Task: estimate the PBE+D3(BJ) result for a N-for-C substitution (N_C) (site 1 of 2) in Si5C3Ge2 in I-4m2 (dopant: N, 6.67%).
Answer: DOS near EF (about ±0.4 eV) 0.214 states/eV per atom

Q: What does DFT (PBE) give for CdZnS2 in P3m1?
A: The length of lattice vector a is 4.008 Å and the cell parameter along the c axis is 6.630 Å.